Crystal, Space group, Case, Functional, Remark, Result
Ti₃AlC, Pm3̄m, "substitutional Ga impurity at the Al site, 1 in 8", DFT-LDA, -, density of states within about 0.4 eV of the Fermi energy 0.688 states/eV per atom
Hf₅VC₂N₄, P3m1, "neutral Hf antisite on the vanadium site, 48-atom cell", r²SCAN, -, average outward displacement of the defect's nearest neighbors 0.051 Å
Mg₄ZrAg₅, P4/mmm, -, SevenNet-l3i5 (machine-learned potential), -, elastic tensor component C44 31.16 GPa; ν_VRH 0.396
Cr4AlGeC2, P-6m2, "(11-20) surface, 5.7 Å film", HSE, doubtful: it includes the strain energy of another functional's geometry, specific surface energy 0.73 J/m^2
Cu₂ZnAlSe₄, I4̄2m, "substitutional Sn impurity at the Al site, 1 in 4", r²SCAN, -, substitution energy 1.23 eV
ordered InP₀.₅As₀.₅ (110), P4/mmm, 5.6 Å film, GGA-PBEsol, -, electron work function 4.97 eV
La4AgPdNi6As8, I-42m, -, r²SCAN, "doubtful: the average over energy may be far from the value at the Fermi level itself, and can even change the other way", density of states within about 0.4 eV of the Fermi energy 0.450 states/eV per atom
ZrTaO₄ (001), P2₁/c, 7.9 Å film, GGA-PBEsol, -, density of states within about 0.2 eV of the Fermi energy 0.396 states/eV per atom
RbLiPdF₆, P312, -, GGA-PBEsol, doubtful, hole conductivity effective mass (directional harmonic mean) 6.433 m₀
TiSnS₄ (110), Imma, 5.0 Å film, WC, doubtful: it includes the strain energy of another functional's geometry, specific surface energy 0.35 J/m^2
Sr2Zn3As2O2, I4/mmm, "(100) surface, 4.1 Å film", HSE, -, specific surface energy 0.81 J/m^2
SrCa₂O₃, P3̄m1, -, HSE, -, unit-cell parameter a 3.482 Å; lattice parameter c 8.549 Å; mass per unit volume 3.992 g/cm³; average nearest-neighbour interatomic distance 2.449 Å; separation of the closest pair of atoms 2.433 Å
Ba₃ZrTa₂O₉, P4/mmm, -, r²SCAN-L, -, density of states within about 0.4 eV of the Fermi energy 0.200 states/eV per atom
FeIr₄Zn, -, "slab model of the (110) surface, about 8 Å thick, with Mn for the outermost Fe", GGA-PBEsol, -, density of states within about 0.2 eV of the Fermi energy 1.135 states/eV per atom; spin polarization near the Fermi level 4.54 %; maximum local spin moment 3.252 μB
KHoS2, R-3m, "(11-20) surface, 6.0 Å film", PET-OMat-S (machine-learned potential), not the ground state, specific surface energy 0.73 J/m^2
CsKNaP, P-3m1, "neutral K-on-Na antisite, 32-atom cell, from the pure elements", DFT-LDA, doubtful: it includes the strain energy of another functional's geometry, energy of formation 0.19 eV
Mg2Cd3Se3Te2, R3m, "(11-20) surface, 8.8 Å film", PET-MAD-S 1.6 (machine-learned potential), -, specific surface energy 0.35 J/m^2
BaMgY₂O₅ (100), Immm, 7.5 Å film, SevenNet-0 (machine-learned potential), -, specific surface energy 1.08 J/m^2
Nb4CrN5, I4/m, "(001) surface, 6.5 Å film", r²SCAN+rVV10, -, electron work function 3.07 eV
CoAu₂In₂, P3m1, "substitutional Cu impurity at the Au site (11-fold site), 1 in 12", GGA-PBEsol, -, density of states within about 0.4 eV of the Fermi energy 0.772 states/eV per atom; spin polarization near the Fermi level -42.04 %; net μ_spin per cell 5.704 μB; maximum local spin moment 1.047 μB
LiLaSn₂ (001), Cmcm, 11.3 Å film, r²SCAN+SOC, -, density of states within about 0.2 eV of the Fermi energy 0.437 states/eV per atom
K₂YO₆I (110), Fm3̄m, 11.6 Å film, HSE, -, average nearest-neighbour interatomic distance 2.063 Å; film thickness (nucleus to nucleus) 11.27 Å; separation of the closest pair of atoms 1.793 Å
Ba₃CaNi, R3̄m, -, GGA-PBEsol, -, unit-cell parameter a 8.554 Å; lattice parameter c 10.45 Å
TiPd₈ (001), I4/mmm, 3.9 Å film, MS-PBEl, doubtful, density of states within about 0.2 eV of the Fermi energy 1.001 states/eV per atom
Ba2IrO3, Immm, "(010) surface, 8.0 Å film", HSE03, -, electron work function 2.15 eV
Zn₂TaN₃ (100), Cmc2₁, 9.7 Å film, HISS, -, calculated min. direct gap 4.282 eV
Ca₃MgIn₄, P4/mmm, -, r²SCAN+D3(BJ), -, density of states within about 0.2 eV of the Fermi energy 0.326 states/eV per atom
Ti₄MnSe₈, F4̄3m, -, GGA-PBEsol, -, frequency of the lowest Γ-point optical mode (negative values denote imaginary frequencies) 75.32 cm⁻¹
In₅AlSb₆, P3m1, "substitutional S impurity at the Sb site (site 4 of 6), 1 in 18", MACE-MPA-0 (machine-learned potential), -, substitution energy -0.17 eV
CaOBr, C2/m, "2D sheet, 1 layer", HSE06+D3, -, E_vac − E_VBM 8.29 eV
Nb4AgSnC2, P-6m2, "(11-20) surface, 7.9 Å film", GGA-PBEsol, -, specific surface energy 2.35 J/m^2
BaAgSF (100), P4/nmm, 16.8 Å film, GGA-PBEsol, -, E_vac − E_VBM 4.01 eV